[r2SCAN molecular dynamics] bare WC(0001), ending in W, recoil ejection of C from the surface, outward normal impulse on the carbon atom, bound to the surface via 6 tungsten neighbors and recessed 1.35 Å from the highest atom, recoil energy 12.58 eV, one trajectory in a 0.88 nm² cell at 0 K: ΔE_pot at 33.83 fs = 7.65 eV, ΔE_pot at 40.21 fs = 9.00 eV, ΔE_pot at 49.88 fs = 10.19 eV, ΔE_pot at 62.4 fs = 11.02 eV, ΔE_pot at 74.99 fs = 11.42 eV
[transition-state theory on r2SCAN+rVV10] Ru (0001), bare, HfCl4 adsorbed on a full inhibitor layer of diethyl disulfide (bound by Et2S2 → 2 C2H5S*; 2.5 per nm²), 1.57 nm² of surface per supercell (remark: not checked against measurements; it binds more strongly between the inhibitors; rates may be too high at low temperature; the inhibitors move aside, over an unknown barrier; with estimated vibrations): Arrhenius desorption activation energy of the intact molecule at 250 °C = 0.76 eV, lg(A/s⁻¹) for desorption of the undissociated molecule, T = 250 °C = 17.6, log10 of the first-order rate constant for molecular desorption in s⁻¹ at 150 °C = 8.5, log10 of the first-order rate constant for molecular desorption in s⁻¹ at 250 °C = 10.2, log10 of the first-order rate constant for molecular desorption in s⁻¹ at 350 °C = 11.4
[r²SCAN] In-Ga-O in the amorphous phase (In:Ga at. ratio 3:1), O atom (bonded to 2 In and 1 Ga; 1.65 Å from the defect) at interstitial H (charge -1; as a hydroxyl; nearest metals In at 2.6 Å, In at 2.6 Å, In at 2.7 Å, Ga at 2.8 Å and Ga at 2.9 Å) (remark: such values missed their lab check; a learned potential made the glass; it may ionize in a larger cell; metals trap two of the electrons, and in HSE06 such forms are almost never as stable as charge +1): NQCC C_Q for ¹⁷O = 3.33 MHz, quadrupolar asymmetry parameter ηQ = 0.60
[LDA on r2SCAN+rVV10 geometries] unsupported (010) nanosheet comprising 6 cationic layers of m-Hf₀.₅Zr₀.₅O₂ (P21/c), Hf planes alternating with Zr planes, H₂O coverage: 3 per 27 Å² cell on each face (remark: not checked against measurements): E_rel w.r.t. monoclinic P21/c bulk and H₂O(g) at 0 K = -302.6 meV per cation
[r2SCAN on r2SCAN+rVV10 geometries] amorphous Si3N4 with 4.3 NH2 and 4.3 NH per nm², O atom (bonded to O, and to N of the surface) of intact adsorbed O3, coverage 0.86 per nm² (remark: one small patch, and a learned potential made the glass; the surface is metastable, as it has a lower form; at best metastable, as a reacted form is lower): ground-state Bader charge of O = -0.30 e
[PBE0-D3(BJ)//ωB97X-D3(BJ)] gaseous Si(NHSiMe3), name: (trimethylsilylamido)silicon (remark: not checked against measurements): vertical ionization energy = 6.55 eV, adiabatic ionization potential = 6.14 eV
[ωB97M-V/C-PCM//B3LYP-D4] reaction Si(OH)F₂-OSiH₃ + HO₂⁻ (aq, Si-O cleavage, anion O-O bond kept, SiO₂ cluster model), 3 additional explicit water molecules, 1 M etchant, associative mechanism (remark: this method missed its lab check): activation free energy at 25 °C (largest rise from the reactants or any earlier minimum, on or off the pathway) = 80.7 kJ/mol, decadic logarithm of the Eyring–Polanyi rate per bond in s⁻¹ at 25 °C with etchant at 1 mol dm⁻³ = -1.4
[r2SCAN+rVV10//rev-vdW-DF2] elementary step *AlH → *Al + *H on Rh(111) (remark: this method puts whole depositions too far uphill; the slab's lower magnetic state isn't used): ΔE of reaction with adsorbates at infinite separation = -0.22 eV